An O atom (neighbours Zn at 2.03 Å (which has 4 O), Zn at 2.03 Å (4 O), In at 2.13 Å (6 O), In at 2.25 Å (6 O)) in amorphous In-Ga-Zn oxide (In:Ga:Zn = 2:1:1) (defect-free, quenched sample 4, 1 eV broadening, energy scale calibrated to ZnO's measured peak) was studied in r2SCAN with a full core hole (remark: not checked against measurements; a learned potential made the glass), where its oxygen K-edge photoabsorption cross section at peak 1 of 4 equals 0.95 Mb, its cross section at the 2nd of 4 maxima in the O K-edge NEXAFS equals 0.96 Mb, its O K-edge XAS peak height (absolute cross section, 3rd of 4 peaks) equals 0.95 Mb and its O K-edge NEXAFS peak height (absolute cross section, 4th of 4 peaks) equals 0.37 Mb.
An O atom (neighbours Ga at 1.86 Å (which has 4 O), Ga at 1.88 Å (4 O), In at 2.16 Å (5 O)) in low-density amorphous InGaZnO<sub>4</sub> (4.75 g/cm³) (defect-free, quenched sample 2, 1 eV broadening, energy scale calibrated to ZnO's measured peak) was studied in r2SCAN with a full core hole (remark: not checked against measurements; a learned potential made the glass), where its oxygen K-edge photoabsorption cross section at peak 1 of 2 equals 1.30 Mb and its cross section at the 2nd of 2 maxima in the O K-edge NEXAFS equals 0.79 Mb.
Within r2SCAN with half a core hole, the mean spectrum of 8 random O atoms in amorphous oxide with a metal composition of In:Ga:Zn = 2:2:1 (defect-free, quenched sample 1, 1 eV broadening, energy scale calibrated to ZnO's measured peak) (remark: not checked against measurements; a learned potential made the glass) is found to have an oxygen K-edge photoabsorption cross section at peak 1 of 2 of 0.92 Mb and a cross section at the 2nd of 2 maxima in the O K-edge NEXAFS of 1.09 Mb.
An O atom (neighbours Ga at 1.84 Å (which has 4 O), In at 2.14 Å (4 O), In at 2.26 Å (5 O)) in amorphous oxide with a metal composition of In:Ga:Zn = 1:2:1 (defect-free, quenched sample 2, 1 eV broadening, energy scale calibrated to ZnO's measured peak) was studied in r2SCAN with half a core hole (remark: not checked against measurements; a learned potential made the glass), where its oxygen K-edge photoabsorption cross section at peak 1 of 2 equals 0.93 Mb and its cross section at the 2nd of 2 maxima in the O K-edge NEXAFS equals 1.27 Mb.
An O atom (of a hydroxyl; neighbours In at 2.08 Å (which has 6 O), In at 2.20 Å (5 O); H at 0.971 Å; 0.97 Å from the defect) at interstitial H (charge +1; as a hydroxyl; nearest metals Ga at 2.4 Å, Zn at 2.5 Å, In at 2.5 Å, Zn at 2.7 Å and In at 2.7 Å) in amorphous In-Ga-Zn oxide (In:Ga:Zn = 4:2:3) (1 eV broadening, energy scale calibrated to ZnO's measured peak) was studied in r2SCAN with half a core hole (remark: not checked against measurements; a learned potential made the glass), where its oxygen K-edge photoabsorption cross section at peak 1 of 2 equals 0.80 Mb and its cross section at the 2nd of 2 maxima in the O K-edge NEXAFS equals 1.09 Mb.
An O atom (of a hydroxyl; neighbours Ga at 1.88 Å (which has 4 O), Zn at 2.03 Å (4 O), Zn at 2.14 Å (6 O); H at 1.020 Å; 1.02 Å from the defect) at interstitial H (charge +1; as a hydroxyl; nearest metals Ga at 2.3 Å, Ga at 2.3 Å, Zn at 2.7 Å, In at 2.8 Å and Zn at 3.0 Å) in amorphous oxide with a metal composition of In:Ga:Zn = 2:1:2 (1 eV broadening, energy scale calibrated to ZnO's measured peak) was studied in r2SCAN with half a core hole (remark: not checked against measurements; a learned potential made the glass), where its oxygen K-edge photoabsorption cross section at peak 1 of 4 equals 1.22 Mb, its cross section at the 2nd of 4 maxima in the O K-edge NEXAFS equals 1.28 Mb, its O K-edge XAS peak height (absolute cross section, 3rd of 4 peaks) equals 1.12 Mb and its O K-edge NEXAFS peak height (absolute cross section, 4th of 4 peaks) equals 0.53 Mb.
An O atom (neighbours Ga at 1.86 Å (which has 4 O), Ga at 1.90 Å (4 O), Ga at 1.94 Å (5 O)) in amorphous Ga<sub>2</sub>O<sub>3</sub> (defect-free, quenched sample 4, 1 eV broadening, energy scale calibrated to ZnO's measured peak) was studied in r2SCAN with half a core hole (remark: not checked against measurements; a learned potential made the glass), where its absorption cross-section at the only O K-edge peak equals 1.61 Mb.
Within LAK with a full core hole on r2SCAN geometries, an O atom (neighbours Ga at 1.86 Å (which has 4 O), Ga at 1.86 Å (4 O), Zn at 2.06 Å (4 O); 2.3 Å from the defect) at an O vacancy (charge +2; the missing O was bonded to 1 In, 1 Ga and 1 Zn; nearest metals Ga at 2.3 Å, Zn at 2.4 Å, In at 2.5 Å, Ga at 2.7 Å and Zn at 3.2 Å) in amorphous oxide with a metal composition of In:Ga:Zn = 1:3:6 (1 eV broadening, energy scale calibrated to ZnO's measured peak) (remark: not checked against measurements; a learned potential made the glass) is found to have an oxygen K-edge photoabsorption cross section at peak 1 of 2 of 0.90 Mb and a cross section at the 2nd of 2 maxima in the O K-edge NEXAFS of 0.53 Mb.
An O atom (neighbours In at 2.04 Å (which has 4 O), In at 2.06 Å (5 O), In at 2.09 Å (5 O); 2.54 Å from the defect) at an O vacancy (charge 0; the missing O was bonded to 2 In and 1 Ga; nearest metals Ga at 1.6 Å, In at 2.2 Å, In at 2.6 Å, Ga at 3.0 Å and In at 3.6 Å) in amorphous indium-gallium oxide (3:1 In:Ga) (1 eV broadening, energy scale calibrated to ZnO's measured peak) was studied in r2SCAN with a full core hole (remark: not checked against measurements; a learned potential made the glass), where its oxygen K-edge photoabsorption cross section at peak 1 of 2 equals 1.11 Mb and its cross section at the 2nd of 2 maxima in the O K-edge NEXAFS equals 0.65 Mb.
Within LAK with a full core hole on r2SCAN geometries, an O atom (neighbours Zn at 1.88 Å (which has 4 O), Zn at 2.07 Å (5 O), Zn at 2.14 Å (4 O), In at 2.22 Å (5 O)) in amorphous indium-zinc oxide (1:3 In:Zn) (defect-free, quenched sample 1, 1 eV broadening, energy scale calibrated to ZnO's measured peak) (remark: not checked against measurements; a learned potential made the glass) is found to have an oxygen K-edge photoabsorption cross section at peak 1 of 3 of 0.89 Mb, a cross section at the 2nd of 3 maxima in the O K-edge NEXAFS of 0.71 Mb and an O K-edge XAS peak height (absolute cross section, 3rd of 3 peaks) of 0.65 Mb.
An O atom (of a hydroxyl; neighbours In at 2.13 Å (which has 6 O), In at 2.18 Å (6 O), In at 2.25 Å (6 O); H at 0.975 Å; 0.98 Å from the defect) at interstitial H (charge +1; as a hydroxyl; nearest metals In at 2.4 Å, In at 2.5 Å, In at 2.6 Å, Ga at 3.1 Å and In at 3.1 Å) in amorphous oxide with a metal composition of In:Ga:Zn = 3:1:1 (1 eV broadening, energy scale calibrated to ZnO's measured peak) was studied in LAK with a full core hole on r2SCAN geometries (remark: not checked against measurements; a learned potential made the glass), where its oxygen K-edge photoabsorption cross section at peak 1 of 2 equals 1.73 Mb and its cross section at the 2nd of 2 maxima in the O K-edge NEXAFS equals 1.15 Mb.
An O atom (neighbours In at 2.13 Å (which has 6 O), In at 2.16 Å (5 O), In at 2.27 Å (5 O), In at 2.28 Å (6 O)) in amorphous In-Ga-Zn oxide (In:Ga:Zn = 5:1:3) (defect-free, quenched sample 4, 1 eV broadening, energy scale calibrated to ZnO's measured peak) was studied in r2SCAN with half a core hole (remark: not checked against measurements; a learned potential made the glass), where its oxygen K-edge photoabsorption cross section at peak 1 of 2 equals 1.32 Mb and its cross section at the 2nd of 2 maxima in the O K-edge NEXAFS equals 1.02 Mb.
An O atom (neighbours Zn at 1.90 Å (which has 4 O), Zn at 2.03 Å (5 O), In at 2.19 Å (5 O), In at 2.29 Å (5 O)) in amorphous oxide with a metal composition of In:Ga:Zn = 3:1:2 (defect-free, quenched sample 1, 1 eV broadening, energy scale calibrated to ZnO's measured peak) was studied in LAK with a full core hole on r2SCAN geometries (remark: not checked against measurements; a learned potential made the glass), where its oxygen K-edge photoabsorption cross section at peak 1 of 2 equals 1.03 Mb and its cross section at the 2nd of 2 maxima in the O K-edge NEXAFS equals 0.62 Mb.
An O atom (neighbours In at 2.14 Å (which has 5 O), In at 2.19 Å (6 O), In at 2.23 Å (6 O), In at 2.26 Å (6 O); 2.36 Å from the defect) at an O vacancy (charge +2; the missing O was bonded to 2 In and 1 Ga; nearest metals In at 2.1 Å, Ga at 2.5 Å, In at 2.6 Å, In at 3.2 Å and In at 3.3 Å) in amorphous indium-gallium oxide (1:1 In:Ga) (1 eV broadening, energy scale calibrated to ZnO's measured peak) was studied in LAK with a full core hole on r2SCAN geometries (remark: not checked against measurements; a learned potential made the glass; includes a lasting rearrangement of the glass), where its oxygen K-edge photoabsorption cross section at peak 1 of 4 equals 1.38 Mb, its cross section at the 2nd of 4 maxima in the O K-edge NEXAFS equals 0.68 Mb, its O K-edge XAS peak height (absolute cross section, 3rd of 4 peaks) equals 0.57 Mb and its O K-edge NEXAFS peak height (absolute cross section, 4th of 4 peaks) equals 0.51 Mb.
An O atom (neighbours Zn at 1.91 Å (which has 4 O), In at 2.05 Å (5 O), In at 2.26 Å (6 O)) in amorphous In-Ga-Zn oxide (In:Ga:Zn = 1:1:2) (defect-free, quenched sample 1, 1 eV broadening, energy scale calibrated to ZnO's measured peak) was studied in r2SCAN with a full core hole (remark: not checked against measurements; a learned potential made the glass), where its oxygen K-edge photoabsorption cross section at peak 1 of 4 equals 0.78 Mb, its cross section at the 2nd of 4 maxima in the O K-edge NEXAFS equals 0.80 Mb, its O K-edge XAS peak height (absolute cross section, 3rd of 4 peaks) equals 0.61 Mb and its O K-edge NEXAFS peak height (absolute cross section, 4th of 4 peaks) equals 0.43 Mb.
Within r2SCAN with a full core hole, an O atom (neighbours In at 2.10 Å (which has 5 O), In at 2.17 Å (5 O), In at 2.27 Å (5 O), In at 2.39 Å (6 O); 2.72 Å from the defect) at an O vacancy (charge 0; the missing O was bonded to 4 In; nearest metals In at 2.0 Å, In at 2.0 Å, In at 2.4 Å, In at 2.7 Å and In at 4.0 Å) in amorphous In2O3 (1 eV broadening, energy scale calibrated to ZnO's measured peak) (remark: not checked against measurements; a learned potential made the glass; it may ionize in a larger cell) is found to have an oxygen K-edge photoabsorption cross section at peak 1 of 3 of 1.18 Mb, a cross section at the 2nd of 3 maxima in the O K-edge NEXAFS of 0.65 Mb and an O K-edge XAS peak height (absolute cross section, 3rd of 3 peaks) of 0.36 Mb.